Simulation summary

At the r2SCAN ΔSCF on r2SCAN+rVV10 geometries level, a surface Al atom (bonded to 6 Ni and 4 Al, and to Cl of the adsorbate; 0.1 Å below the adsorbate-free surface's top heavy atom; one of 3 alike) beside reacted WCl6 (split into Cl4W (on Al and Ni) and 2 × Cl (on Al and Ni)) on bare NiAl(110) (coverage 1.08 per nm²) (remark: its lab check passed, but had no case like this; other products may be lower) shows a core-level Al 2p3/2 binding-energy shift (relative to the substrate's own line) of 0.46 eV, an initial-state part of the Al 2p3/2 shift (relative to the substrate's own line) of 0.59 eV and a final-state (screening) part of the Al 2p3/2 shift (relative to the substrate's own line) of -0.13 eV.
At the r2SCAN + dilute-defect thermodynamics level, an aluminum antisite on the calcium site (AlCa) in Al2Ca (Fd-3m, cubic) (remark: not checked against measurements) shows an effective formation energy at low temperature (stoichiometric crystal) of 1.36 eV.